Simulation summary

compound & system & theory & remark & distance from the added N to the nearest Pt (after relaxation) [Å] \\
\hline
parallel-plate capacitor of wurtzite-type Al$_{0.67}$Sc$_{0.33}$N(0001) with both Pt(111) plates grounded & 8 cation planes thick, ordered alloy with zigzag chains of the rarer cation, fcc Pt strained to fit the film, abrupt single-domain model, polarized from bottom to top, with one added N atom in the bottom electrode, one per 55 Å², neutral cell & r2SCAN+rVV10 & not checked against measurements & 1.94 \\